First-principles data

DFT (r2SCAN) run on NdOs₂Si₂ (I4/mmm) finished: lightness in the CIE L*a*b* color space = 68, CIE a* = 1, b* coordinate in CIELAB colour space = 2, CIELAB chroma C* = 2
r2SCAN+rVV10 run on C₁₃H₈Br₂O (Ccc2) finished: number of electrons in occupied 2p states per C atom = 2.8, VBM-referenced center of mass of the occupied C 2p partial DOS = -4.46 eV, number of electrons in occupied 1s states per H atom = 0.7, VBM-referenced center of mass of the occupied H 1s partial DOS = -5.47 eV, number of electrons in occupied 2p states per O atom = 4.6, VBM-referenced center of mass of the occupied O 2p partial DOS = -2.83 eV
DFT (r2SCAN) run on LaPd₃Au₉ (C2/m) finished: bare Drude plasma energy = 4.32 eV, minimum unscreened plasma energy over polarizations = 3.60 eV, plasmonic figure of merit −ε′/ε″ at 633 nm = 0.13, solar-weighted absorptance of an optically thick sample = 39 %, visible light transmittance of a 10 nm film = 25 %, hyperbolic spectral bandwidth Δ(ħω) = 0.00 eV
DFT (r2SCAN) run on Ca₂Fe₂Si₂N (C2/m) finished: average Ca Bader charge = 1.39 e, average Fe Bader charge = 0.17 e, average Si Bader charge = -0.79 e, average N Bader charge = -1.53 e
r2SCAN+SOC run on Y₂Si₉B₃₆C (Cm) finished: valence-band spin-splitting energy = 0.00 meV, spin splitting of the conduction band = 0.00 meV
DFT (r2SCAN) run on ScTa₂Al₄ (I4/mmm) finished: Im ε_inter at ħω = 3 eV = 14, Im ε_inter at ħω = 5 eV = 11
r2SCAN+U run on Zn₂CoTa₂O₈ (C2/c) finished: absolute local spin moment on Co including SOC = 2.63 μB, net μ_spin (SOC) = 3.00 μB per formula unit
DFT (r2SCAN) run on Ca₂Al₃Ge (Pmm2) finished: principal EFG component V_zz at the Ge site = -1.61 ×10²¹ V/m², EFG asymmetry parameter η at the Ge site = 0.78, magnitude of the Ge quadrupole coupling constant = 7.65 MHz, highest Ge NQR frequency = 1.21 MHz